Computed values

| Compound | Symmetry | Case | Functional | Remark | Ideal tensile strength (first peak of the true stress) [GPa] | Engineering tensile strain at the peak stress [%] |
|---|---|---|---|---|---|---|
| hexagonal Ru (ruthenium) | P63/mmc | [0001] tensile test under a steady hydrostatic tensile preload of 2 GPa, otherwise free to deform, stress and strain zeroed after preloading | DFT (PBEsol) | not checked against measurements; in r2SCAN an instability sets in before the peak | 53.4 | 17.5 |